Simulation summary

Q: What does PBEsol ΔSCF on r2SCAN+rVV10 geometries give for a B atom (bonded to 3 Cl, and to N of the surface) of intact adsorbed BCl3 on pristine TiN (100) facet (at a coverage of 0.86/nm²) (remark: not checked against measurements)?
A: The boron 1s core-electron binding energy shift (ΔCEBE) from B bonded to 3 Cl in gaseous BCl3, after addition of the work function of the surface without adsorbate is -4.16 eV.

Q: What does HSE06 ΔSCF on r2SCAN geometries give for the boron-nitrogen pair (B_Al–N_i) in wurtzite AlN (charge +3, atom: B with 3 N at 1.45 to 1.48 Å, part of the defect) (remark: such values missed their lab check, which had only other elements)?
A: The B 1s BE shift referenced to the boron-on-aluminum defect with charge 0 is 1.77 eV.

Q: What does HSE06 ΔSCF on r2SCAN+rVV10 geometries give for a B atom (in B2H6; bonded to 3 H, and to Ge of the surface) of reacted B2H6 (rearranged) on bare Ge(100), with buckled dimers (p(2×2)) (coverage 0.78 per nm²) (remark: not checked against measurements; other products may be lower)?
A: The B 1s binding energy shift relative to B bonded to 4 H and B in gas-phase B2H6 is -3.69 eV.

Q: What does HSE06 ΔSCF on r2SCAN+rVV10 geometries give for a B atom (bonded to 3 F, and to O of the surface) of intact adsorbed BF3 on Si(100)-(2×1):H,OH with one of each on every dimer and all OH along the same edge of the row (at a coverage of 0.85/nm²) (remark: not checked against measurements)?
A: The B 1s core-level shift with respect to B bound to 3 F atoms in gaseous BF3 is -3.88 eV.

Q: What does r2SCAN ΔSCF give for the boron-hydrogen pair (B_Mg–H_i) in MgO (magnesium oxide) in Fm-3m, no. 225 (charge +2, atom: B with 3 O at 1.39 to 1.40 Å and 3 Mg at 2.39 to 2.42 Å, part of the defect) (remark: such values missed their lab check, which had only other elements)?
A: The B 1s BE shift referenced to the boron-on-magnesium defect with charge +1 is 0.30 eV, the B 1s initial-state CLS vs. B_Mg (q = +1) is 0.29 eV and the final-state contribution to the B 1s core-level shift relative to B on the Mg site in charge state +1 is 0.01 eV.

Task: estimate the HSE06 ΔSCF on r2SCAN geometries result for the boron-boron pair (B_Si–B_Si) in 4H-SiC (4H polytype, charge 0, on the Si site with 4 C at 1.89 to 1.90 Å, atom: B with 3 C at 1.63 to 1.64 Å, part of the defect) (remark: such values missed their lab check, which had only other elements).
Answer: B 1s BE shift referenced to the boron-on-silicon defect with charge -1 1.01 eV

Q: What does PBEsol ΔSCF on r2SCAN geometries give for the boron self-interstitial (B_i) in BN in F-43m, no. 216 (charge +1, atom: B with 1 B at 1.43 Å and 2 N at 1.43 Å, part of the defect) (remark: such values missed their lab check, which had only other elements)?
A: The B 1s core-level shift (CLS) referenced to the ideal bulk crystal is -0.79 eV.

Q: What does r2SCAN ΔSCF on r2SCAN+rVV10 geometries give for a B atom (bonded to 4 H and B, and to 2 Ni of the surface) of intact adsorbed B2H6 on bare NiSi(010), in the setting Pnma, whose b is the shortest axis (coverage 0.89 per nm²) (remark: not checked against measurements; the thin slab distorts; the surface is metastable, as it has a lower form; at best metastable, as a reacted form is lower; a bond of the surface opens)?
A: The B 1s core-level shift (CLS) referenced to B with 4 H and one B as neighbors in the free B2H6 molecule, with the surface's pre-adsorption work function added is -1.68 eV, the ΔBE_initial(B 1s) vs B bonded to 4 H and B in gas-phase B2H6 (adsorbate-free surface WF added) is 2.05 eV and the final-state relaxation component of the B 1s chemical shift referenced to B bonded to 4 H and B in the free B2H6 molecule after adding the work function of the surface without the adsorbate is -3.73 eV.

Task: estimate the r2SCAN ΔSCF result for the boron-vacancy pair (B_Si–v_N) in β-Si3N4 in P6_3/m, no. 176 (charge 0, on the N site with 3 Si at 1.73 Å, atom: B with 3 N at 1.47 to 1.50 Å, part of the defect) (remark: such values missed their lab check, which had only other elements).
Answer: B 1s BE shift referenced to the boron-on-silicon defect with charge -1 0.53 eV, B 1s initial-state CLS vs. B_Si (q = -1) 0.51 eV and final-state contribution to the B 1s core-level shift relative to B on the Si site in charge state -1 0.02 eV

Q: What does PBEsol ΔSCF on r2SCAN+rVV10 geometries give for a B atom (bonded to 4 H and B; one of 2 alike) of intact adsorbed B2H6 on OH-terminated m-HfO2(-111) (terminal OH: 2.3 nm⁻², bridging OH: 2.3 nm⁻²) (at a coverage of 0.76/nm²) (remark: not checked against measurements; at best metastable, as a reacted form is lower)?
A: The B 1s binding energy shift relative to B bonded to 4 H and B in gas-phase B2H6 is -1.36 eV.

Q: What does PBEsol ΔSCF on r2SCAN geometries give for the boron-hydrogen pair (B_Ge–H_i) in zincblende Si0.5Ge0.5 in F-43m, no. 216 (an ordered alloy, charge 0, atom: B with 1 H at 1.35 Å and 3 Si at 2.07 Å, part of the defect) (remark: such values missed their lab check, which had only other elements; one k-point can split like atoms by about 0.3 eV; less sure, as charge may have moved towards the hole)?
A: The B 1s BE shift referenced to the boron-on-germanium defect with charge -1 is 0.72 eV.

Task: estimate the HSE06 ΔSCF on r2SCAN+rVV10 geometries result for a B atom (bonded to 3 F, and to O of the surface) of intact adsorbed BF3 on silanol-terminated SiO2 (α-cristobalite, (101) face) with 4.9 single ≡Si–OH sites per nm² (at a coverage of 0.61/nm²) (remark: not checked against measurements).
Answer: B 1s core-level shift with respect to B bound to 3 F atoms in gaseous BF3 -2.23 eV

Q: What does r2SCAN ΔSCF on r2SCAN+rVV10 geometries give for a B atom (in B2H6; bonded to 3 H, and to O of the surface) of reacted B2H6 (rearranged) on bare m-ZrO2(-111) surface (at a coverage of 0.75/nm²) (remark: not checked against measurements; other products may be lower)?
A: The B 1s binding energy shift relative to B bonded to 4 H and B in gas-phase B2H6 is -1.36 eV, the initial-state contribution to the B 1s core-level shift relative to B bonded to 4 H and B in gas-phase B2H6 is 0.49 eV and the relaxation contribution to the B 1s chemical shift, referenced to boron bonded to 4 H and one B in the free B2H6 molecule is -1.85 eV.

Task: estimate the PBEsol ΔSCF on r2SCAN+rVV10 geometries result for a B atom (bonded to 3 Cl, and to Ru of the surface) of intact adsorbed BCl3 on O-precovered Ru(0001) (0.25 ML, hcp sites, 2×2) (at a coverage of 0.99/nm²) (remark: not checked against measurements; at best metastable, as a reacted form is lower).
Answer: boron 1s core-electron binding energy shift (ΔCEBE) from B bonded to 3 Cl in gaseous BCl3, after addition of the work function of the surface without adsorbate -3.50 eV

Q: What does PBEsol ΔSCF on r2SCAN+rVV10 geometries give for a B atom (bonded to 3 Cl, and to O of the surface) of intact adsorbed BCl3 on Ir(111), with a quarter layer of O in fcc hollows (2×2) (coverage 0.98 per nm²) (remark: not checked against measurements; partly dissociated, with a bond stretched by over 18%; a bond of the surface opens)?
A: The boron 1s core-electron binding energy shift (ΔCEBE) from B bonded to 3 Cl in gaseous BCl3, after addition of the work function of the surface without adsorbate is -3.02 eV.

Task: estimate the r2SCAN ΔSCF on r2SCAN+rVV10 geometries result for a B atom (bonded to 4 H and B) of intact adsorbed B2H6 on bare C54-TiSi2(001) (coverage 0.64 per nm²) (remark: not checked against measurements; the thin slab distorts; the surface is metastable, as it has a lower form; at best metastable, as a reacted form is lower; a charge-transfer final state, so the main line may lie higher).
Answer: B 1s core-level shift (CLS) referenced to B with 4 H and one B as neighbors in the free B2H6 molecule, with the surface's pre-adsorption work function added -3.51 eV and final-state relaxation component of the B 1s chemical shift referenced to B bonded to 4 H and B in the free B2H6 molecule after adding the work function of the surface without the adsorbate -3.64 eV